DFT results

With DFT (r2SCAN), we obtain for ordered Hg0.25Zn0.75S0.25Se0.75 (Cm, No. 8) a hole mass (harmonic mean over directions) of 0.262 m_e.

Calculations on Ta4Ir5Sb5 (I-4, No. 82) with DFT (r2SCAN) yield a hole mass (harmonic mean over directions) of 0.725 m_e.